InAuS₂ [No. 166]
functional: hybrid DFT (HSE06)
calculated least direct gap: 2.11 eV
density: 6.52 g/cm³
energy above competing phases: -16 meV/atom

CaCu5Al7 [Imm2]
functional: DFT (r2SCAN)
density: 4.76 g/cm³
energy above competing phases: -1 meV/atom
cohesive energy: 3.91 eV/atom
states at Fermi level: 0.24 per eV per atom

KBiTe2 [Fd-3m]
functional: DFT (r2SCAN)
bulk modulus: 30 GPa

Mn₅O₁₂Te₂ [No. 2]
functional: r²SCAN+U+rVV10
calculated least direct gap: 1.08 eV

Ba4Ca8H21F3 [P321]
functional: DFT (r2SCAN)
shear modulus: 26 GPa
Young's modulus: 65 GPa

GeSbO₇As [No. 4]
functional: r²SCAN+rVV10
shear modulus: 34 GPa
Young's modulus: 86 GPa

AgTaO3 [R-3c], (10-11) surface
functional: r²SCAN+rVV10
surface energy: 1.33 J/m2

Zr6CuAu2 [P-62m], (21-31) surface
functional: DFT (r2SCAN)
surface energy: 1.69 J/m2

Mg8Cd8Zn15SnTe32 [P-4]
functional: HSEsol
volume: 31.1 Å³/atom

Re₄W₂NbTa₃ [No. 139], (1 1 6) surface plane
functional: DFT (r2SCAN)
surface energy: 3.74 J/m2

Pa₂CBr [No. 166]
functional: r²SCAN+rVV10
net moment: 0.00 μB/atom

PdNaF₃ [No. 62]
functional: DFT (r2SCAN)
density: 4.23 g/cm³
energy above competing phases: 55 meV/atom
cohesive energy: 3.57 eV/atom